We ran DFT-r2SCAN on a Zn atom (bonded to 4 O; 3.79 Å from the defect) at an O vacancy holding one H (charge -1; as H on metal; the missing O was bonded to 2 In and 1 Ga; nearest metals Ga at 1.9 Å, In at 2.0 Å, In at 2.2 Å, Zn at 3.3 Å and Zn at 3.4 Å) in amorphous InGaZnO4 of low density (4.75 g/cm³) (remark: such values missed their lab check; a learned potential made the glass; the structure isn't a minimum in HSE06; metals trap two of the electrons, and in HSE06 such forms are almost never as stable as charge +1) and found that its ⁶⁷Zn NMR quadrupolar coupling parameter C_Q is -27.4 MHz and its EFG asymmetry parameter η is 0.65.